Formula	Symmetry	Theory	Calculated bandgap [eV]
Li₄CaSn₄Te₇	P3m1, trigonal	r2SCAN+rVV10	0.57